First-principles data

SiClF2 adspecies on the Si termination of CoSi2(111) was studied in rev-vdW-DF2, where its d_min(Si–Co), adsorbate Si to surface Co equals 2.29 Å, its shortest bond from adsorbate Si to surface Si equals 2.90 Å, its fluorine–silicon bond length in the adsorbate equals 1.62 Å and its silicon–chlorine bond length in the adsorbate equals 2.09 Å. Within rev-vdW-DF2, the SiH2Cl adsorbate on the CoSi(100) slab with mixed Co–Si termination and a pre-existing Co adlayer of 20.5 atoms/nm² (surface cell area 1.17 nm²) (remark: an adsorbed state may be short-lived) is found to have a d_min(Si–Co), adsorbate Si to surface Co of 2.25 Å, a d_min(H–Co), adsorbate H to surface Co of 1.57 Å, a silicon–hydrogen bond length in the adsorbate of 1.76 Å and a silicon–chlorine bond length in the adsorbate of 2.09 Å. Within rev-vdW-DF2, SiH2CH3 adsorbed on the Co (0001) facet is found to have a d_min(Si–Co), adsorbate Si to surface Co of 2.23 Å, a d_min(H–Co), adsorbate H to surface Co of 1.56 Å, a carbon–hydrogen bond length in the adsorbate of 1.10 Å, a carbon–silicon bond length in the adsorbate of 1.87 Å and a d_max(Si-H) within the adsorbate of 1.81 Å.